formula & symmetry & case & theory & remark & result \\
\hline
In2GaAl2N5 & R3m & uniaxial strain ε = -1% along [1-100] & r2SCAN & doubtful & mean electronic relative permittivity 5.738; long-wavelength refractive index (mean over directions) 2.395 \\
Ga2SbTe4 & I4/m & - & r2SCAN & - & volume 32.9 Å³/atom \\